dried amorphous SiO2, with strained, exposed Si and 1.4 free OH per nm², reaction O-H* + Ge2H6 → O-GeH2(GeH3)* + H2, 1.45 nm² cell, gas at 10 Pa
functional: transition-state theory on optB88-vdW//r2SCAN+rVV10
remark: r2SCAN+rVV10 missed its lab check on sticking probabilities; one patch of a glass that a learned potential made; the slab has a lower form; with estimated vibrations
base-10 logarithm of the unimolecular rate constant from the adsorbed state in s⁻¹ at 250 °C: -6.3

OH- and NH-terminated β-Si3N4(0001) (6.0 OH/nm², 6.0 NH/nm²), reaction O-H* + Ru(EtCp)(dmpd) → O-Ru(dmpd)* + EtCpH (Ru(EtCp)(dmpd) = (2,4-dimethylpentadienyl)(ethylcyclopentadienyl)ruthenium), 1.50 nm² cell, gas at 10 Pa
functional: transition-state theory on rev-vdW-DF2//r2SCAN+rVV10
remark: this method missed its lab check on sticking probabilities; the slab has a lower form; with estimated vibrations
base-10 logarithm of the unimolecular rate constant from the adsorbed state in s⁻¹ at 250 °C: -2.5

amorphous Al2O3 with 7.2 OH per nm², reaction C3H9Si* + H2 → C3H10Si + H* at a full inhibitor layer of (diethylamino)trimethylsilane (bound by SiMe3(NEt2) + H* → SiC3H9* + C4H11N; 2.7 per nm²), 1.11 nm² cell, gas at 10 Pa
functional: transition-state theory on ωB97M-V//r2SCAN+rVV10
remark: r2SCAN+rVV10 missed its lab check on layers' densities and losses; one patch of a glass that a learned potential made; the slab has a lower form; with estimated vibrations
base-10 logarithm of the unimolecular rate constant from the adsorbed state in s⁻¹ at 250 °C: -12.3

a-HfO2 with an OH site density of 6.7 sites/nm², reaction O-[C4H12NSi]* + Hf(NEtMe)4 → O-Hf(NEtMe)3* + [C4H12NSi]NEtMe (Hf(NEtMe)4 = tetrakis(ethylmethylamido)hafnium) at a full inhibitor layer of bis(dimethylamino)dimethylsilane (bound by SiMe2(NMe2)2 + H* → SiC4H12N* + C2H7N; 1.7 per nm²), less one molecule per cell,, 1.19 nm² cell, gas at 10 Pa
functional: transition-state theory on rev-vdW-DF2//r2SCAN+rVV10
remark: not checked against measurements; crowded by its periodic images; from a constrained structure, not a true saddle; one patch of a glass that a learned potential made; with estimated vibrations
base-10 logarithm of the unimolecular rate constant from the adsorbed state in s⁻¹ at 250 °C: -3.3